First-principles data

Crystal & Space group & System & measured & Functional & Remark & ΔHf [eV atom⁻¹] \\
\hline
Mg3Zn5O8 & P3m1 & P3m1 order with 12% unlike pairs & - & MACE-MPA-0 (machine-learned potential) & - & -2.02 \\
TiCoSi & Pnma & - & - & GGA-PBE & doubtful: it includes the strain energy of another functional's geometry & -0.80 \\
MoPBr & P-6m2 & - & - & rVV10 & - & -0.06 \\
CaZn2O3 & P3m1 & - & - & SevenNet-0 (machine-learned potential) & - & -1.86 \\
Nb2HfSi6 & C222 & - & - & revPBE & - & -0.52 \\
In2TeSe & R3m & - & - & PET-OMAD-S+D3(BJ) (machine-learned potential) & - & -0.30 \\
VWO5 & I4mm & - & - & GGA-PBEsol & doubtful: it includes the strain energy of another functional's geometry & -2.14 \\
TiVS3Se & P3m1 & - & - & PBE+D3(BJ) & - & -1.04 \\
rock-salt germanium monosulfide & Fm-3m & - & GeS (Pnma): formation enthalpy = -69 kJ/mol (298 K) & PET-OMat-S (machine-learned potential) & doubtful: it includes the strain energy of another functional's geometry & -0.21 \\
SnCdSeTe & P4/mmm & - & - & PET-MAD-S 1.6 (machine-learned potential) & - & -0.42 \\
Sn2S3Se & P3m1 & - & - & r2SCAN+rVV10 & doubtful: it includes the strain energy of another functional's geometry & -0.55 \\
W3SnSe8 & Pmm2 & - & - & r²SCAN & doubtful: it includes the strain energy of another functional's geometry & -0.33 \\